- Ge3Bi3Sb2AsSe12, ultrathin sheet: DFT (PBE) (remark: doubtful: the cell and its end members may not have kept one structure) mixing energy relative to isostructural GeBiSbSe4 and GeBiAsSe4 sheets -2.924 meV atom⁻¹
- Ge3Bi3SbAs2Se12, ultrathin sheet: HSE06 hybrid DFT (remark: doubtful: it includes the strain energy of another functional's geometry) mixing energy relative to isostructural GeBiSbSe4 and GeBiAsSe4 sheets -12.02 meV atom⁻¹